DFT results

Task: estimate the rev-vdW-DF2 result for chd adsorbed on W(110) (chd: 1,3-cyclohexadiene).
Answer: change in zero-point vibrational energy (ZPVE) upon adsorption -0.08 eV, net Bader charge of the adsorbate -1.04 e, adsorption-induced work function change at a coverage of one adsorbate per 1.14 nm² -0.84 eV and ω_max of the adsorbate (harmonic) 3055 cm⁻¹

Q: What does rev-vdW-DF2 give for Al(N(CH3)2)Br2 fragment on the aluminum-terminated Al3Ta(110) surface?
A: The change in zero-point vibrational energy (ZPVE) upon adsorption is 0.02 eV, the net Bader charge of the adsorbate is -0.92 e, the adsorption-induced work function change at a coverage of one adsorbate per 1.4 nm² is 0.10 eV and the ω_max of the adsorbate (harmonic) is 3001 cm⁻¹.

Q: What does rev-vdW-DF2 give for Mo(CH2CHCH2)4(ads) on Mo(110)?
A: The change in zero-point vibrational energy (ZPVE) upon adsorption is -0.42 eV, the net Bader charge of the adsorbate is -1.65 e, the adsorption-induced work function change at a coverage of one adsorbate per 1.75 nm² is -0.73 eV and the ω_max of the adsorbate (harmonic) is 3098 cm⁻¹.

Task: estimate the rev-vdW-DF2 result for Al(C2H5)3 adsorbed on Al-terminated RuAl(100).
Answer: change in zero-point vibrational energy (ZPVE) upon adsorption 0.01 eV, net Bader charge of the adsorbate -0.41 e, adsorption-induced work function change at a coverage of one adsorbate per 1.07 nm² -0.12 eV and ω_max of the adsorbate (harmonic) 2991 cm⁻¹

Task: estimate the rev-vdW-DF2 result for CpH adsorbed on Al-terminated θ-CuAl2(001).
Answer: change in zero-point vibrational energy (ZPVE) upon adsorption 0.03 eV, net Bader charge of the adsorbate -1.34 e, adsorption-induced work function change at a coverage of one adsorbate per 1.46 nm² -0.23 eV and ω_max of the adsorbate (harmonic) 3093 cm⁻¹

Task: estimate the rev-vdW-DF2 result for cyclo[CH(SiCl3)CHCHCHCH] adsorbed on Ni/Si-terminated NiSi(010) (axes b < a < c).
Answer: change in zero-point vibrational energy (ZPVE) upon adsorption 0.02 eV, net Bader charge of the adsorbate -1.26 e, adsorption-induced work function change at a coverage of one adsorbate per 1.16 nm² -0.11 eV and ω_max of the adsorbate (harmonic) 3111 cm⁻¹

Q: What does rev-vdW-DF2 give for C2H6* on Si-terminated t-WSi2(112)?
A: The change in zero-point vibrational energy (ZPVE) upon adsorption is 0.01 eV, the net Bader charge of the adsorbate is -0.03 e, the adsorption-induced work function change at a coverage of one adsorbate per 1.24 nm² is -0.06 eV and the ω_max of the adsorbate (harmonic) is 3005 cm⁻¹.

Q: What does rev-vdW-DF2 give for SiH3I adsorbed on Si-terminated ZrSi2(021) (axes c < a < b)?
A: The change in zero-point vibrational energy (ZPVE) upon adsorption is 0.02 eV, the net Bader charge of the adsorbate is -0.15 e, the adsorption-induced work function change at a coverage of one adsorbate per 0.92 nm² is 0.21 eV and the ω_max of the adsorbate (harmonic) is 2197 cm⁻¹.

Task: estimate the rev-vdW-DF2 result for cyclo[C(CHCH2)CHCHCHCHCH] adsorbed on Ru(0001).
Answer: change in zero-point vibrational energy (ZPVE) upon adsorption -0.08 eV, net Bader charge of the adsorbate -0.61 e, adsorption-induced work function change at a coverage of one adsorbate per 1.02 nm² -1.22 eV and ω_max of the adsorbate (harmonic) 3067 cm⁻¹

Task: estimate the rev-vdW-DF2 result for CH3CH(CH3)NCCH2 adsorbate on CoSi2(111), Si-terminated.
Answer: change in zero-point vibrational energy (ZPVE) upon adsorption 0.08 eV, net Bader charge of the adsorbate -1.14 e, adsorption-induced work function change at a coverage of one adsorbate per 1.12 nm² -0.96 eV and ω_max of the adsorbate (harmonic) 3026 cm⁻¹

Q: What does rev-vdW-DF2 give for IrF6 adsorbed on Al/Ir-terminated IrAl(110) (remark: the surface itself rearranges; some starts fell apart, so it may be short-lived)?
A: The change in zero-point vibrational energy (ZPVE) upon adsorption is -0.02 eV, the net Bader charge of the adsorbate is -2.52 e, the adsorption-induced work function change at a coverage of one adsorbate per 1.02 nm² is 0.99 eV and the ω_max of the adsorbate (harmonic) is 625 cm⁻¹.

Task: estimate the rev-vdW-DF2 result for Al(CH3)2Cl(ads) on Rh(211) (remark: some starts fell apart, so it may be short-lived).
Answer: change in zero-point vibrational energy (ZPVE) upon adsorption 0.01 eV, net Bader charge of the adsorbate 0.51 e, adsorption-induced work function change at a coverage of one adsorbate per 1.07 nm² -0.17 eV and ω_max of the adsorbate (harmonic) 3016 cm⁻¹

Task: estimate the rev-vdW-DF2 result for the Al(CH3CH(CH2)CH3)2F adsorbate on the (110) face of RhAl terminated by aluminum and rhodium.
Answer: change in zero-point vibrational energy (ZPVE) upon adsorption -0.08 eV, net Bader charge of the adsorbate -0.19 e, adsorption-induced work function change at a coverage of one adsorbate per 1.77 nm² -0.23 eV and ω_max of the adsorbate (harmonic) 3026 cm⁻¹

Task: estimate the rev-vdW-DF2 result for NH3 on the mixed cobalt/silicon-terminated CoSi (100) surface.
Answer: change in zero-point vibrational energy (ZPVE) upon adsorption 0.12 eV, net Bader charge of the adsorbate 0.13 e, adsorption-induced work function change at a coverage of one adsorbate per 1.17 nm² -0.76 eV and ω_max of the adsorbate (harmonic) 3444 cm⁻¹

Task: estimate the rev-vdW-DF2 result for TiCpCl3 adsorbed on Al-terminated Al3Ti(110).
Answer: change in zero-point vibrational energy (ZPVE) upon adsorption -0.01 eV, net Bader charge of the adsorbate -0.86 e, adsorption-induced work function change at a coverage of one adsorbate per 1.4 nm² -0.53 eV and ω_max of the adsorbate (harmonic) 3161 cm⁻¹

Task: estimate the rev-vdW-DF2 result for adsorbed SiF3N(CH3)2 on the Si-terminated (011) surface of MnP-type RhSi (axis convention b < a < c).
Answer: change in zero-point vibrational energy (ZPVE) upon adsorption 0.04 eV, net Bader charge of the adsorbate -0.05 e, adsorption-induced work function change at a coverage of one adsorbate per 1.58 nm² -0.63 eV and ω_max of the adsorbate (harmonic) 3033 cm⁻¹

Q: What does rev-vdW-DF2 give for AlH2(Me-amd) on Ir(111) (Me-amd: N,N'-dimethylacetamidinate) (remark: a bond is so stretched that an adsorbate may be little more than its pieces)?
A: The change in zero-point vibrational energy (ZPVE) upon adsorption is 0.05 eV, the net Bader charge of the adsorbate is 1.15 e, the adsorption-induced work function change at a coverage of one adsorbate per 1.03 nm² is -1.90 eV and the ω_max of the adsorbate (harmonic) is 3058 cm⁻¹.

Q: What does rev-vdW-DF2 give for chd adsorbed on Mo/N-terminated β-Mo2N(001) (chd: 1,3-cyclohexadiene)?
A: The change in zero-point vibrational energy (ZPVE) upon adsorption is -0.04 eV, the net Bader charge of the adsorbate is -0.88 e, the adsorption-induced work function change at a coverage of one adsorbate per 1.08 nm² is -0.32 eV and the ω_max of the adsorbate (harmonic) is 3033 cm⁻¹.

Task: estimate the rev-vdW-DF2 result for H2O on the mixed aluminum/cobalt-terminated CoAl (110) surface.
Answer: change in zero-point vibrational energy (ZPVE) upon adsorption 0.07 eV, net Bader charge of the adsorbate -0.09 e, adsorption-induced work function change at a coverage of one adsorbate per 0.91 nm² -0.65 eV and ω_max of the adsorbate (harmonic) 3601 cm⁻¹

Task: estimate the rev-vdW-DF2 result for Mo((CH3)3CN)2(N(CH3)2)2 adsorbed on Mo/Si-terminated tetragonal MoSi2(110).
Answer: change in zero-point vibrational energy (ZPVE) upon adsorption 0.03 eV, net Bader charge of the adsorbate -0.72 e, adsorption-induced work function change at a coverage of one adsorbate per 1.61 nm² -0.73 eV and ω_max of the adsorbate (harmonic) 3075 cm⁻¹

Task: estimate the rev-vdW-DF2 result for CH3CH(CH3)CH3 on the mixed aluminum/nickel-terminated NiAl (110) surface.
Answer: change in zero-point vibrational energy (ZPVE) upon adsorption -0.01 eV, net Bader charge of the adsorbate -0.06 e, adsorption-induced work function change at a coverage of one adsorbate per 0.94 nm² -0.20 eV and ω_max of the adsorbate (harmonic) 2988 cm⁻¹

Q: What does rev-vdW-DF2 give for CH3Cl adsorbed on Si-terminated IrSi(011) (axes b < a < c)?
A: The change in zero-point vibrational energy (ZPVE) upon adsorption is 0.02 eV, the net Bader charge of the adsorbate is 0.04 e, the adsorption-induced work function change at a coverage of one adsorbate per 1.57 nm² is -0.44 eV and the ω_max of the adsorbate (harmonic) is 3091 cm⁻¹.

Task: estimate the rev-vdW-DF2 result for SiBrI3 adsorbate on TaSi2(10-12), Si-terminated (remark: some starts fell apart, so it may be short-lived).
Answer: change in zero-point vibrational energy (ZPVE) upon adsorption 0.01 eV, net Bader charge of the adsorbate -0.07 e, adsorption-induced work function change at a coverage of one adsorbate per 1.53 nm² -0.36 eV and ω_max of the adsorbate (harmonic) 431 cm⁻¹

Task: estimate the rev-vdW-DF2 result for C6H6(ads) on Ni(111).
Answer: change in zero-point vibrational energy (ZPVE) upon adsorption -0.05 eV, net Bader charge of the adsorbate -0.28 e, adsorption-induced work function change at a coverage of one adsorbate per 0.85 nm² -1.19 eV and ω_max of the adsorbate (harmonic) 3046 cm⁻¹

Task: estimate the rev-vdW-DF2 result for MoOBr adsorbate on Mo3Si(110), Si-terminated.
Answer: change in zero-point vibrational energy (ZPVE) upon adsorption 0.04 eV, net Bader charge of the adsorbate -0.99 e, adsorption-induced work function change at a coverage of one adsorbate per 1.35 nm² 0.33 eV and ω_max of the adsorbate (harmonic) 520 cm⁻¹

Task: estimate the rev-vdW-DF2 result for SiH4 adsorbed on Si-terminated NiSi2(111).
Answer: change in zero-point vibrational energy (ZPVE) upon adsorption 0.03 eV, net Bader charge of the adsorbate -0.02 e, adsorption-induced work function change at a coverage of one adsorbate per 1.15 nm² -0.04 eV and ω_max of the adsorbate (harmonic) 2173 cm⁻¹

Q: What does rev-vdW-DF2 give for the Si-terminated TiSi(210) slab with SiCl2I2 adsorbed (bulk axes b < c < a) (remark: an adsorbate has partly split; some starts fell apart, so it may be short-lived)?
A: The change in zero-point vibrational energy (ZPVE) upon adsorption is -0.01 eV, the net Bader charge of the adsorbate is -0.95 e, the adsorption-induced work function change at a coverage of one adsorbate per 0.97 nm² is 0.32 eV and the ω_max of the adsorbate (harmonic) is 492 cm⁻¹.

Q: What does rev-vdW-DF2 give for N2 adsorbed on Si-terminated NbSi2(10-12)?
A: The change in zero-point vibrational energy (ZPVE) upon adsorption is 0.05 eV, the net Bader charge of the adsorbate is -0.27 e, the adsorption-induced work function change at a coverage of one adsorbate per 1.53 nm² is -0.02 eV and the ω_max of the adsorbate (harmonic) is 2144 cm⁻¹.

Q: What does rev-vdW-DF2 give for the adsorbed Si(CH3)3(OC(CF3)(CHC(CF3)(O))) species on the (111) facet of Cu?
A: The change in zero-point vibrational energy (ZPVE) upon adsorption is -0.06 eV, the net Bader charge of the adsorbate is -0.99 e, the adsorption-induced work function change at a coverage of one adsorbate per 1.41 nm² is -0.33 eV and the ω_max of the adsorbate (harmonic) is 3079 cm⁻¹.

Task: estimate the rev-vdW-DF2 result for SiHI3 adsorbed on Ni-terminated δ-Ni2Si(100) (axes b < a < c) (remark: some starts fell apart, so it may be short-lived).
Answer: change in zero-point vibrational energy (ZPVE) upon adsorption -0.04 eV, net Bader charge of the adsorbate -0.05 e, adsorption-induced work function change at a coverage of one adsorbate per 1.05 nm² -0.11 eV and ω_max of the adsorbate (harmonic) 1764 cm⁻¹

Q: What does rev-vdW-DF2 give for SiBr3N(CH3)2 adsorbed on Si-terminated Mo5Si3(110)?
A: The change in zero-point vibrational energy (ZPVE) upon adsorption is 0.02 eV, the net Bader charge of the adsorbate is -0.03 e, the adsorption-induced work function change at a coverage of one adsorbate per 1.01 nm² is -0.31 eV and the ω_max of the adsorbate (harmonic) is 3026 cm⁻¹.

Task: estimate the rev-vdW-DF2 result for CH3OH on Ru/Si-terminated RuSi(110) (CsCl prototype).
Answer: change in zero-point vibrational energy (ZPVE) upon adsorption 0.05 eV, net Bader charge of the adsorbate 0.03 e, adsorption-induced work function change at a coverage of one adsorbate per 0.97 nm² -0.79 eV and ω_max of the adsorbate (harmonic) 3545 cm⁻¹